Simulation summary

When Li$_{2}$BiSbSeS$_{3}$ (space group R3m) is calculated with hybrid DFT (HSE06), the calculated E$_{g}$^dir is 1.58 eV.

We ran DFT (r2SCAN) on Ti8C3N5 (space group R-3m) and found that its E$_{form}$ is -1.62 eV/atom.

We ran r2SCAN+U on Ba$_{7}$Ca$_{2}$Mn$_{5}$O$_{20}$ (space group C2) (temperature: 300) (remark: without scattering by spins) and found that its largest eigenvalue of κ$_{lat}$ (r2SCAN+U, phonon BTE, T = 300 K) is 0.91 W m⁻¹ K⁻¹, its r2SCAN+U BTE mean phonon thermal conductivity at 300 K neglecting phonon-isotope scattering is 0.81 W m⁻¹ K⁻¹, its lattice thermal conductivity along the a axis at 300 K from the Boltzmann transport equation with r2SCAN+U is 0.91 W m⁻¹ K⁻¹, its lattice thermal conductivity along the b axis at 300 K (BTE, r2SCAN+U) is 0.87 W m⁻¹ K⁻¹ and its lattice thermal conductivity along the c axis at 300 K (BTE, r2SCAN+U) is 0.66 W m⁻¹ K⁻¹.

We ran r2SCAN+rVV10 on the (103) surface plane of LaInTe (space group P4/nmm) and found that its surface energy σ is 0.61 J/m².

We ran AMSET without the carriers' screening of phonons (r2SCAN's bands fitted to HSE06's, with spin-orbit coupling) on TlBiSe$_{2}$ (space group R-3m) (temperature: 600, bands: hse06, carriers: electrons, doping: 19) and found that its S (AMSET, n$_{e}$ = 10¹⁹ cm⁻³, T = 600 K) is -225 μV/K, its AMSET power factor at 600 K and optimal electron doping is 13.6 μW/(cm K²), its peak n-type thermoelectric power factor S²σ at 600 K along the most favorable axis, from AMSET is 13.7 μW/(cm K²), its thermoelectric power factor (PF) anisotropy ratio, best/worst axis, with electron doping optimised for the best axis (AMSET, T = 600 K) is 1.0 and its ZT at optimal n-type doping (T = 600 K, assumed κ$_{L}$) is 0.43.

When RbMgAlP$_{2}$ (space group P2/m) is calculated with hybrid DFT (HSE06), the mean atomic volume is 24.5 Å³ per atom.

When PtSnSe (space group Pca2$_{1}$) is calculated with r2SCAN+rVV10, the theoretical density is 10.48 g/cm^3, the ΔE vs. competing phases is -110 meV per atom and the cohesive energy is 4.75 eV/atom.

When K$_{2}$NaPO$_{4}$ (space group Pnma) is calculated with DFT (r2SCAN), the bulk modulus K is 42 GPa.

When Pb2ZnO3 (space group Cmc21) is calculated with r2SCAN with independent particles and HSE06's gap, where absorption reaches 1 per μm (remark: by direct transitions alone, 0.05 eV above the indirect gap), the photon energy at α = 1 × 10⁴ cm⁻¹ is 3.66 eV.

When CuBe$_{2}$GaSe$_{4}$ (space group I-4) is calculated with r2SCAN+rVV10, the shear modulus of elasticity is 43 GPa and the elastic modulus (E) is 110 GPa.

When Sc5GeTe4 (space group I4/m) is calculated with DFT (r2SCAN), the E$_{form}$ is -1.27 eV/atom.

We ran hybrid DFT (HSE06) on K$_{4}$(O$_{2}$)F$_{2}$ (space group Cmmm) and found that its calculated E$_{g}$^dir is 2.03 eV.

When Pt$_{5}$SeS$_{4}$ (space group P4$_{2}$/m) (temperature: 600, bands: hse06, carriers: holes, doping: 19) is calculated with perturbation theory (r2SCAN), the ε$_{inf}$ specified in the AMSET settings is 13.1.

We ran r2SCAN+rVV10 on AgCuHgZnI$_{6}$ (space group C2) and found that its bulk modulus K is 21 GPa.

When Cs$_{2}$TlCuVTe$_{4}$ (space group Pna2$_{1}$) is calculated with DFT (r2SCAN), the theoretical density is 5.31 g/cm^3, the ΔE vs. competing phases is 10 meV per atom and the cohesive energy is 3.07 eV/atom.

When K3VO3 (space group C2/m) is calculated with r2SCAN+U, the bulk modulus K is 43 GPa.

When Si$_{4}$BC$_{4}$P (space group R3m) is calculated with r2SCAN+rVV10, the bulk modulus K is 213 GPa.

When CdZnSi2As2P2 (space group P1) is calculated with DFT (r2SCAN), the E$_{form}$ is -0.28 eV/atom.

We ran r2SCAN+rVV10 on K3Tc4O12 (space group Im-3m) and found that its theoretical density is 5.17 g/cm^3, its ΔE vs. competing phases is 61 meV per atom, its cohesive energy is 5.12 eV/atom and its electronic density of states at the Fermi level N(E$_{F}$) is 0.35 per eV per atom.

When OsB$_{4}$ (space group P4$_{2}$/nmc) is calculated with DFT (r2SCAN), the shear modulus of elasticity is 248 GPa and the elastic modulus (E) is 599 GPa.

We ran hybrid DFT (HSE06) on CsInReO4Br3 (space group P1) and found that its calculated energy band gap is 4.53 eV.

When the (101) surface plane of Al$_{2}$TeO$_{6}$ (space group P4$_{2}$/mnm) is calculated with DFT (r2SCAN), the IP is 7.43 eV.

When Be2Ge (space group Fm-3m) is calculated with DFT (r2SCAN), the E$_{form}$ is 0.23 eV/atom.

When BaRu$_{3}$O$_{6}$ (space group Cmcm) is calculated with DFT (r2SCAN), the mean atomic volume is 14.4 Å³ per atom.

When GaGeCN (space group R3m) is calculated with DFT (r2SCAN), the magnetic moment is 0.00 μB per atom.

We ran Boltzmann transport at a constant relaxation time (r2SCAN's bands fitted to HSE06's, with spin-orbit coupling) on Hf4Te3Se5 (space group Pm) (temperature: 300, bands: hse06, doping: 20) and found that its Seebeck coefficient at 300 K and a hole concentration of 10²⁰ cm⁻³ in the constant relaxation time approximation is 59 μV/K, its hole conductivity effective mass m*$_{c}$ (p = 10²⁰ cm⁻³, T = 300 K) is 0.23 m_0, its p-type N$_{v}$*K* at 300 K and a carrier density of 10²⁰ cm⁻³ is 2.7, its p-type PF_max (300 K, τ = 10 fs) is 7.5 μW/(cm K²), its (S²σ)_max for hole doping along the highest-PF axis (CRTA, τ = 10 fs, T = 300 K) is 17.0 μW/(cm K²) and its ratio of the maximum p-type power factor along the best axis to the worst-axis power factor at the same carrier concentration and 300 K is 368.1.

We ran DD-RSH-CAM with spin-orbit coupling on AgBe2AlTe4 (space group I-4) and found that its calculated energy band gap is 2.32 eV.

We ran Boltzmann equation in r2SCAN+rVV10 on Cs2CdSnSe4 (space group C2/c) (temperature: 300) and found that its isotropic average of the lattice thermal conductivity tensor at 300 K (Boltzmann transport, r2SCAN meta-GGA) is 0.28 W m⁻¹ K⁻¹, its lattice thermal conductivity along the least conductive direction at 300 K (BTE, r2SCAN) is 0.23 W m⁻¹ K⁻¹, its max-to-min anisotropy ratio of the phonon thermal conductivity at 300 K from r²SCAN BTE calculations is 1.34, its mean relative phonon linewidth at 300 K (dispersion-corrected r2SCAN) is 6.8 % and its proportion of κ$_{lat}$ due to interband phonon tunnelling at 300 K (r2SCAN with vdW interactions) is 47 %.

We ran DFT (PBEsol) on YBeSi (space group P6$_{3}$/mmc) and found that its shear modulus of elasticity is 88 GPa and its elastic modulus (E) is 204 GPa.

We ran r2SCAN+U on Mg$_{4}$VO$_{5}$ (space group P6$_{3}$/mmc) and found that its theoretical density is 4.01 g/cm^3 and its ΔE vs. competing phases is 6 meV per atom.

When the (131) surface of Hf3C2N (space group C2/m) is calculated with DFT (r2SCAN), the E$_{vac}$ − E$_{F}$ is 3.01 eV.

We ran hybrid DFT (HSE06) on Sr$_{2}$LaAlGe$_{2}$O$_{9}$ (space group C2/c) and found that its calculated energy band gap is 5.22 eV.